Calculated properties

We ran r2SCAN+U on CuO [I41/acd] and found that its computed band gap is 1.62 eV.